{"formula": "Th diffusion along the coincidence interface of Ir(111) with N-terminated wurtzite AlN(000-1)", "case": "matched at 4:3 surface cells, rotated by 30°, AlN strained by 1% and 1%", "xc": "PBEsol", "remark": "the same calculation in r2SCAN missed its lab check; an idealized interface; may depend on the cell's width", "thorium interstitial or interstitialcy migration barrier in the [-101] direction [eV]": 2.04, "thorium interstitial or interstitialcy migration barrier in the [1-21] direction [eV]": 2.04}